Computed values

r²SCAN+rVV10 run on WReS2Te2 (space group Pm) finished: mean density of states in a window of roughly ±0.4 eV centred on EF = 0.326 states/eV per atom
DFT (PBE) run on CdPdO2 (space group P4/mmm) finished: formation energy per atom = -0.5 eV/atom